DFT results

ωB97M-V/SMD//B3LYP-D4 predicts that the aqueous cleavage of the Si-O bond of Si-OH at a corner of the cube Si8O12, whose other corners bear H (a cluster model of SiO2) by HF (3 further explicit waters, etchant at 1 mol/L, associative path) (remark: this method missed its lab check; the change with temperature is unreliable) has a ΔG‡ at 80 °C (maximum rise in G from the reactants or any prior minimum) of 72.1 kJ mol⁻¹ and a log10 of the pseudo-first-order Eyring rate constant per bond in s⁻¹ at 80 °C and 1 mol/L etchant of 2.2. r2SCAN+rVV10 predicts that layered hexagonal (held flat) AlN with Y on 8.33% of the cation sites (clamped to the wurtzite phase's (0001) plane at -3% biaxial strain, one quasi-random Al44Y4N48 cell) (remark: not checked against measurements) has a unit-cell parameter a of 3.071 Å and a cell parameter c of 5.580 Å. HSE06 gives Au at an interstitial site in alpha-aluminum(III) oxide (space group R-3c) (charge 0, spin 1/2, about C1 symmetry, nucleus: O with 3 Al at 1.82 to 1.99 Å and 1 Au at 2.13 Å, 2.13 Å from the atom with the most spin) (remark: this charge is never the stable one) a ¹⁷O HFC principal value Aii (lowest in magnitude) of -87.1 MHz, an oxygen-17 hyperfine interaction tensor eigenvalue with the middle absolute value of -87.3 MHz, a ¹⁷O HFC principal value Aii (greatest in magnitude) of -156 MHz and a core contribution to the ¹⁷O Fermi contact term of 17.8 MHz. HSE06 gives As on the B site complexed with C incorporated on the As sublattice in cubic boron monoarsenide (space group F-43m) (minimum-energy configuration at every charge state) (remark: not checked against measurements) a relaxation volume of the defect with charge -1, electron chemical potential at the VBM of 0.7 Å3, a trace of the relaxation volume tensor for q = -1, EF at the CBM of 1.8 Å3, a change in formation energy per unit tensile biaxial strain in the (001) plane for charge state -1 with the Fermi level at the valence band maximum of -10 meV/%, a strain derivative of the defect formation energy for uniaxial stress along [110] (tensile strain positive), charge state -1, EF at the VBM, minimum over defect orientations of -62 meV/% and a strain coefficient of the formation energy (tension positive) for uniaxial loading along [110] with free lateral relaxation, most positive over orientations, charge -1, Fermi level at EV of 53 meV/%.